Calculated properties

a-InGaZnO4 at a low density of 5.24 g/cm³, O atom (bonded to 2 In and 1 Ga; 3.00 Å from the defect) at an O vacancy (charge +2; the missing O was bonded to 1 In and 2 Ga; nearest metals Ga at 1.9 Å, Ga at 2.2 Å, In at 2.7 Å, Ga at 3.2 Å and Zn at 3.5 Å)
functional: HSE06 on r2SCAN geometries
remark: such values missed their lab check; a learned potential made the glass
¹⁷O quadrupole coupling constant (C_Q): 5.79 MHz